B20 CoSi (P213), (210) surface, no spin
functional: r2SCAN
specific surface energy: 2.25 J/m²

cadmium zinc telluride CdZn3Te4 (P-43m), (310) surface
functional: r2SCAN+rVV10
remark: perhaps lowered by a distortion
specific surface energy: 0.51 J/m²

Sr2AuBi intermetallic (Fm-3m), (321) surface
functional: r2SCAN
specific surface energy: 0.58 J/m²

Cu6Al5 (Cm), (010) surface
functional: r2SCAN
specific surface energy: 1.33 J/m²

titanium tantalum silicide Ti2TaSi2 (P4/mbm), (201) surface
functional: r2SCAN
specific surface energy: 2.38 J/m²

α-Ga5Fe6, (021) surface
functional: r2SCAN
specific surface energy: 1.75 J/m²

SbTe2 (C2/m), (31-2) surface
functional: r2SCAN+rVV10
specific surface energy: 0.31 J/m²

GeSi7 (P-43m), (100) surface
functional: r2SCAN
remark: may be polar
specific surface energy: 1.45 J/m²

indium selenide In5Se8 (F-43m), (110) surface
functional: r2SCAN+rVV10
specific surface energy: 0.32 J/m²

Cs3Se2H (P21/c), (010) surface
functional: r2SCAN+rVV10
specific surface energy: 0.21 J/m²

ZnGeTeO6 (P-31c), (11-23) surface
functional: r2SCAN
remark: may be polar
specific surface energy: 1.14 J/m²

scandium germanide Sc5Ge3 (P63/mcm), (0001) surface
functional: r2SCAN
specific surface energy: 1.36 J/m²

BiInTeO6 (P-31c), (0001) surface
functional: r2SCAN
remark: may be polar
specific surface energy: 1.84 J/m²

MgPt5Si (P4/mmm), (113) surface
functional: r2SCAN
specific surface energy: 1.80 J/m²

Ti6IrZn intermetallic (Pm-3), (211) surface
functional: r2SCAN
specific surface energy: 2.03 J/m²

hafnium tin carbide Hf3SnC (Cmcm), (021) surface
functional: r2SCAN
specific surface energy: 2.00 J/m²